Compound & System & Functional & Remark & Decadic logarithm of the maximum rate coefficient in s⁻¹ at 300 °C in 100 Pa of N2 \\
\hline
gas-phase reaction SiCl3N(C(CH3)(NCH(CH3)2))(CH(CH3)2) → SiCl3N(C(CH3)(NCHCH3))(CH(CH3)2) + CH3 & - & a collision-limit estimate on ωB97M-V//PBE0-D3(BJ) with Lindemann falloff & not checked against measurements & -9.6 \\
gas-phase reaction CHCCHCCHCHO → CHCCHCCH + HCO & - & a collision-limit estimate on r²SCAN-D4//PBE0-D3(BJ) with Lindemann falloff & not checked against measurements & -6.3 \\
the gas-phase reaction AlH2Cp → AlH2 + Cp & - & a collision-limit estimate on ωB97M(2)//PBE0-D3(BJ) with Lindemann falloff & not checked against measurements & -12.5 \\
gas-phase reaction MoOF4 → MoF4 + O & - & a collision-limit estimate on r²SCAN-D4//PBE0-D3(BJ) with Lindemann falloff & not checked against measurements & -37.6 \\
gas-phase reaction cyclo[C(CCH)CHCHCHCHCH] → cyclo[C(CCH)CHCCHCHCH] + H & - & a collision-limit estimate on PBE0-D3(BJ) with Lindemann falloff & not checked against measurements & -24.5 \\
gas-phase reaction Al(N(CH3)2)2(dmap) → Al(N(CH3)2)(dmap) + N(CH3)2 & dmap: 1-dimethylamino-2-propoxide & a collision-limit estimate on r²SCAN-D4//PBE0-D3(BJ) with Lindemann falloff & not checked against measurements & -12.8 \\
gas-phase reaction Al(CH3CH(CH2)CH3)2(acac) → Al(CH3CH(CH2)CH3)2 + acac & acac: acetylacetonate & a collision-limit estimate on ωB97M(2)//PBE0-D3(BJ) with Lindemann falloff & not checked against measurements & -30.7 \\
the gas-phase reaction Al(acac)(CH3)2 → Al(acac)(CH3) + CH3 & acac: acetylacetonate & a collision-limit estimate on ωB97M-V//PBE0-D3(BJ) with Lindemann falloff & not checked against measurements & -12.0 \\
gas-phase reaction Ir(Me-amd)(CO)2 → Ir(CO)2 + Me-amd & Me-amd: N,N'-dimethylacetamidinate & a collision-limit estimate on r²SCAN-D4//PBE0-D3(BJ) with Lindemann falloff & not checked against measurements; spin-orbit coupling is treated only roughly & -18.5 \\
gas-phase reaction Ru(C6H6)(chd) → Ru(C6H6) + chd & chd: 1,3-cyclohexadiene & a collision-limit estimate on ωB97M(2)//PBE0-D3(BJ) with Lindemann falloff & not checked against measurements; far from the other functionals; the products need a change of spin & -16.0 \\
gas-phase reaction AlClF2 → AlF2 + Cl & - & a collision-limit estimate on ωB97M(2)//PBE0-D3(BJ) with Lindemann falloff & not checked against measurements & -29.8 \\
gas-phase reaction WBr5 → WBr4 + Br & - & a collision-limit estimate on r²SCAN-D4//PBE0-D3(BJ) with Lindemann falloff & not checked against measurements; spin-orbit coupling is treated only roughly & -2.6 \\
the gas-phase reaction ZrI4 → ZrI3 + I & - & a collision-limit estimate on r²SCAN-D4//PBE0-D3(BJ) with Lindemann falloff & not checked against measurements & -13.5 \\
gas-phase reaction AlCl2F → AlClF + Cl & - & a collision-limit estimate on ωB97M(2)//PBE0-D3(BJ) with Lindemann falloff & not checked against measurements & -29.8 \\
gas-phase reaction AlH(CH3)I → Al(CH3)I + H & - & a collision-limit estimate on PBE0-D3(BJ) with Lindemann falloff & not checked against measurements & -13.5 \\
the gas-phase reaction Zn(C2H5)(acac) → Zn(acac) + C2H5 & acac: acetylacetonate & a collision-limit estimate on PBE0-D3(BJ) with Lindemann falloff & not checked against measurements & -5.4 \\
gas-phase reaction Al(CH3CH(CH2)CH3)2(dmap) → Al(CH3CH(CH2)CH3)2 + dmap & dmap: 1-dimethylamino-2-propoxide & a collision-limit estimate on ωB97M-V//PBE0-D3(BJ) with Lindemann falloff & not checked against measurements & -31.5 \\
the gas-phase reaction Co(acac)2 → Co(acac)(CH3) + CH3C(O)CHCO & acac: acetylacetonate & transition-state theory on ωB97M(2)//PBE0-D3(BJ) with Lindemann falloff & the same calculation in ωB97M-V missed its lab check on main-group rates; the saddle lies below the separated products; a bond opens before this saddle, over an unknown barrier & -8.0 \\
gas-phase reaction Hacac → CH3C(OH)CHCO + CH3 & Hacac: acetylacetone (enol) & a collision-limit estimate on ωB97M(2)//PBE0-D3(BJ) with Lindemann falloff & not checked against measurements & -15.9 \\
gas-phase reaction Al(CH3CH(CH2)CH3)F2 → AlF2 + CH3CH(CH2)CH3 & - & a collision-limit estimate on PBE0-D3(BJ) with Lindemann falloff & not checked against measurements & -9.9 \\
gas-phase reaction CH2C(NH2)NH2 → CH2C(NH)NH2 + H & - & a collision-limit estimate on r²SCAN-D4//PBE0-D3(BJ) with Lindemann falloff & not checked against measurements & -13.6 \\
the gas-phase reaction Ru(CH3)Cp(CO)2 → Ru(CH3)(CO)2 + Cp & - & a collision-limit estimate on PBE0-D3(BJ) with Lindemann falloff & not checked against measurements & -15.4 \\
gas-phase reaction PtF4 → PtF3 + F & - & a collision-limit estimate on ωB97M-V//PBE0-D3(BJ) with Lindemann falloff & not checked against measurements; spin-orbit coupling is treated only roughly & -9.5 \\
gas-phase reaction SiBr3Cl → SiBr2Cl + Br & - & a collision-limit estimate on ωB97M(2)//PBE0-D3(BJ) with Lindemann falloff & not checked against measurements & -17.8 \\